SiS2 (space group P42/nmc), sheet, 4 layers by HSE06@PBE => ionisation energy 6.3 eV
HfSe₂ (space group P6₃/mmc), free-standing 2D crystal, 1 monolayer by PBE+D3(BJ) => cleaving energy 0.4 J/m2
ordered Sn₀.₅Si₀.₅Ge₄C (space group Cm) by PBEsol => formation enthalpy 0.3 eV atom⁻¹
Cu by PBE+D3 => mean density of states in a window of roughly ±0.2 eV centred on EF 0.287 states/eV per atom, Fermi velocity averaged over the Fermi surface 11.31 10⁵ m/s
Ca₂N(11-20) (space group R-3m), 8.9 Å thin film by LDA (remark: doubtful: it includes the strain energy of another functional's geometry) => surface energy σ 0.9 J/m2
ordered Sn₀.₅Ge₀.₅O₂ (space group Cmmm), neutral tin vacancy (VSn), 24-atom supercell, elemental reference states by MACE-MPA-0 (machine-learned potential) => formation enthalpy 10.3 eV
ordered Zn₀.₅Cd₀.₅Ni₂O₄ (space group I-4m2) by CHGNet 0.3.0 (machine-learned potential) => compression modulus 107 GPa
Sc2GaIn3N6 (space group C2/m) by PET-OMAD-S+D3(BJ) (machine-learned potential) => Hill-averaged shear modulus GH 106.4 GPa, isotropic Young's modulus in the Voigt–Reuss–Hill (VRH) scheme 272.1 GPa, ω_max(Γ) of the simulation cell 599.8 cm-1, mixing energy relative to ScInN₂ and GaInN₂ in the R-3m structure 16.70 meV per atom, ν_VRH 0.279, polycrystalline longitudinal sound velocity 6.955 km s⁻¹
TeSe₅ (space group P1), neutral selenium vacancy (VSe) (site 5 of 5), supercell of 30 atoms, under tellurium-rich conditions by PBE+D3 => formation enthalpy 1.2 eV
NbSiC₂(10-10) (space group P6₃mc), 5.5 Å thin film by LDA => ionisation energy 5.3 eV
RuAl2 (space group I4/mmm), neutral Al-on-Ru antisite, under -0.5% of biaxial strain in the (001) plane, 27-atom cell, Ru-rich by MACE-MPA-0 (machine-learned potential) => formation enthalpy 4.1 eV
ordered Zr₀.₅Ti₀.₅C (space group R-3m), scandium-on-titanium substitution (ScTi), site fraction 1/7 by PET-OMAD-S (machine-learned potential) => ΔE_sub 1.1 eV